First-principles data

Q: What does RPBE against the same mixture give for Bi1 Sn2 Te2 (space group R3m) (compare: mixture)?
A: The energy in RPBE above the mixture of its competing phases is 167 meV per atom.

Q: What does RPBE against the same mixture give for CaPd2As2 (space group I4/mmm) (compare: mixture)?
A: The energy in RPBE above the mixture of its competing phases is 8 meV per atom.

Q: What does RPBE against the same mixture give for S1 Si1 Ti1 (space group P4/nmm) (compare: mixture)?
A: The energy in RPBE above the mixture of its competing phases is 58 meV per atom.

Q: What does RPBE against the same mixture give for Pd1 Te4 Y5 (space group R-3m) (compare: mixture)?
A: The energy in RPBE above the mixture of its competing phases is 40 meV per atom.

Q: What does RPBE against the same mixture give for RuCu4Al7 (space group R-3m) (compare: mixture)?
A: The energy in RPBE above the mixture of its competing phases is 42 meV per atom.

Q: What does RPBE against the same mixture give for tetragonal YC2 (space group I4/mmm) (compare: mixture)?
A: The energy in RPBE above the mixture of its competing phases is 65 meV per atom.

Task: estimate the RPBE against the same mixture relaxed again result for Lu3In3SiF22 (space group Fm-3m) (compare: mixture).
Answer: energy in RPBE above the mixture of its competing phases 5 meV per atom

Task: estimate the RPBE against the same mixture result for Ni1 Si4 (space group P-3m1) (compare: mixture).
Answer: energy in RPBE above the mixture of its competing phases 105 meV per atom